Computed values

| formula | symmetry | functional | remark | formation energy [eV/atom] |
|---|---|---|---|---|
| Be2ZnCdSe4 | Pm | vdW-DF-cx | doubtful: it includes the strain energy of another functional's geometry | -0.7 |
| BaRh2O6 | P-31m | MS1 | - | -1.3 |
| Cd2S2Se3Zn3 | R3m, rhombohedral | HSE06 | doubtful: it includes the strain energy of another functional's geometry | -0.8 |
| Ti2InAl | P4/mmm | rVV10 | - | -0.3 |
| HgSe2Zn | P3m1, trigonal | PBEsol+D3(BJ) | doubtful: it includes the strain energy of another functional's geometry | -0.3 |
| AuCuPt2 | P4/mmm, tetragonal | HSE06 | - | -0.1 |
| NdOSbTa | P4/nmm, tetragonal | SevenNet-l3i5 (machine-learned potential) | - | -1.4 |
| Au2Ni3Sn2 | R-3m, rhombohedral | LDA | - | -0.1 |
| KRb3SeTe | R3m | LDA | - | -1.2 |
| F5H2In | P1, triclinic | r2SCAN+D3(BJ) | - | -2.2 |
| LiC2S2 | C2/m | LDA | - | -0.1 |
| Cs2Ga2SeTe3 | C2, monoclinic | HSE06 | - | -0.9 |
| Y6Cd2AlIn3 | I4mm | r2SCAN | - | -0.5 |
| AgAsCs2 | Cmcm, orthorhombic | HSE06 | - | -0.4 |
| LiLaNI | R3m | r2SCAN | - | -1.5 |
| Cd7S5Se2 | R3m | PET-OMAD-S (machine-learned potential) | - | -0.6 |
| Cu2O2PbSe2Sr | P3m1, trigonal | rVV10 | - | -1.1 |
| CdHgTe2 | Pmn21, orthorhombic | r2SCAN | - | -0.3 |
| Al6As5GaSb2 | R3m, rhombohedral | AM05 | doubtful: it includes the strain energy of another functional's geometry | -0.3 |
| BSeTiZr | P-6m2, hexagonal | WC | doubtful: it includes the strain energy of another functional's geometry | -1.0 |
| Ge2PdRuSr | I-4m2, tetragonal | PBEsol | - | -0.6 |
| TiAu4Zn3 | P4/mmm | r2SCAN+SOC | - | -0.3 |
| Na3Au2I | P4/mmm | rSCAN | doubtful: it includes the strain energy of another functional's geometry | -0.6 |
| AuCuLaMg | R3m, rhombohedral | WC | - | -0.4 |